First-principles data

compound & space group & system & functional & remark & result & experiment \\
\hline
As2HgLa5O & #140 & - & r2SCAN meta-GGA & - & volume 28 Å³ per atom & - \\
Ti2RuO7 & P21/c & - & r2SCAN+rVV10 & - & largest atomic moment 0.97 μB; magnetisation 0.00 T; size of the spin polarisation at Fermi level 0.00 %; lead of parallel spins over the best other order -145 meV per magnetic atom & - \\
ordered MnRh2Sn0.5Ge0.5 & #123 & - & r2SCAN meta-GGA & - & magnetic moment 1.3 μB per atom & - \\
Bi2S6SnZr & #11 & - & r2SCAN+rVV10 & - & magnetic moment 0.0 μB per atom & - \\
VO(NO3)2 & I4/mcm & - & r2SCAN+U+rVV10 & - & density 2.40 g/cm³; energy above competing phases 119 meV/atom & - \\
Ag2O4RuZn & #15 & - & r2SCAN meta-GGA & the magnetic order is undecided & largest atomic moment 1.17 μB; magnetisation 0.23 T; size of the spin polarisation at Fermi level 100 %; lead of parallel spins over the best other order 2 meV per magnetic atom & - \\
SrBeO2 & P3121 & (10-10) surface & r2SCAN meta-GGA & - & surface energy 1.0 J/m² & - \\
K14(Se3)(PO4)4 & P1 & (10-1) surface & r2SCAN meta-GGA & - & surface energy 0.2 J/m² & - \\
GeSe & #31 & - & optB86b-vdW & - & calculated excess of a free layer's least direct gap over its band gap 0.16 eV; depth of a free layer's highest filled level below the vacuum's 5.39 eV; step in the vacuum level across a free layer 0.00 eV; calculated excess of a free layer's band gap over the crystal's 1.37 eV; net moment of a free layer 0 μB per nm² & - \\
AgS6Sb2Ta & #60 & - & r2SCAN+rVV10 & - & density 5.47 g/cm³; energy above competing phases 5 meV/atom; cohesive energy 4.12 eV/atom & - \\
Mg3TiO5 & P63/mmc & - & r2SCAN meta-GGA & - & calculated least direct gap 0.92 eV & - \\
Fe3Ga & Pm-3n & - & r2SCAN meta-GGA & - & density 7.99 g/cm³; cohesive energy 4.26 eV/atom; states at Fermi level 0.542 per eV per atom & - \\
SiW & #129 & (103) facet & r2SCAN meta-GGA & - & surface energy 2.8 J/m² & - \\
Ga5Ge7H41K12 & #6 & - & HSE06 hybrid DFT & - & calculated band gap 4.0 eV & - \\
O5SSr2 & #12 & - & r2SCAN meta-GGA & - & formation energy -2.5 eV per atom & - \\
Zn4CO & P1 & - & r2SCAN meta-GGA & - & volume 14 Å³ per atom & - \\
Po2V & #12 & (100) facet & r2SCAN+rVV10 & perhaps lowered by a distortion & surface energy 0.6 J/m² & - \\
K2SnTe5 & #140 & (100) facet & r2SCAN meta-GGA & - & surface energy 0.2 J/m² & - \\
Heusler Co2MnSi & - & transition: Curie & r2SCAN linear response, Monte Carlo & - & Curie temperature by linear response 1221 K & Curie temperature 985 K \\
Co2Fe11Pd3 & #221 & - & r2SCAN meta-GGA & - & formation energy 0.0 eV per atom & - \\
BiCo2Hf & #194 & - & r2SCAN+rVV10 & - & density 12.67 g/cm³; energy above competing phases 189 meV/atom; cohesive energy 4.87 eV/atom; states at Fermi level 0.40 per eV per atom & - \\
Al2AuS5Ti & #7 & - & PET-MAD, harmonic, on a structure that the potential relaxed and DFT didn't & - & lowest optical phonon at Γ (negative if imaginary) by a learned potential -26 cm⁻¹; highest phonon at Γ without the LO shift by a learned potential 564 cm⁻¹; lowest phonon among the waves that double the cell (negative if imaginary) by a learned potential -26 cm⁻¹; most imaginary phonon (negative, or 0 if there is none) by a learned potential -26 cm⁻¹; top of the phonon spectrum by a learned potential 564 cm⁻¹ & - \\
In3Ge2 & P21/m & - & r2SCAN meta-GGA & - & density 6.30 g/cm³; cohesive energy 2.98 eV/atom; states at Fermi level 0.28 per eV per atom & - \\
ZrSn2 & Cmcm & - & r2SCAN meta-GGA & - & volume 23 Å³ per atom & - \\
AlCo5Si2 & #166 & (01-15) facet & r2SCAN meta-GGA & - & work function 4.4 eV & - \\
FeSn2 & #140 & - & r2SCAN meta-GGA & - & bulk modulus 81 GPa & - \\
CoNiO3 & #70 & - & r2SCAN+U & - & density 5.49 g/cm³; energy above competing phases 113 meV/atom & - \\
BaIn2Sb2 & #166 & (10-11) facet & r2SCAN+rVV10 & - & surface energy 0.6 J/m² & - \\
As2CoPd3 & #189 & (10-12) facet, nonmagnetic calculation & r2SCAN meta-GGA & - & work function 4.7 eV & - \\
FeGa4NaO8 & #10 & - & r2SCAN+U & - & largest atomic moment 3.91 μB; magnetisation 0.00 T; lead of parallel spins over the best other order -146 meV per magnetic atom & - \\
VB2O4 & C2/c & double counting: following, bands: r2scan, kelvin: 600 & r2SCAN+DMFT at 600 K, paramagnetic & - & gap of the paramagnet by DMFT 3.5 eV; paramagnet's largest lasting local moment along one axis by DMFT 2.92 μB; largest instantaneous local moment along one axis by DMFT 2.99 μB & - \\
ordered In0.5Al0.5SiS3 & #1 & - & HSE06 hybrid DFT & - & calculated band gap 3.9 eV & - \\